Crystal, Space group, System, Theory, Result
La6N3SeS2, C2/m, "(001) surface, ending in half a plane of Se over La", r2SCAN meta-GGA, "surface relaxation Δz of the outer Se atoms (relative to the slab center, outward positive) 0.10 Å"
CaIrZn3(110), P4/nmm, "top layer a half layer of CaZn, then IrZn2", r2SCAN meta-GGA, "surface relaxation Δz of the outer Zn atoms (relative to the slab center, outward positive) -1.44 Å; surface relaxation Δz of the outer Ca atoms (relative to the slab center, outward positive) -0.63 Å"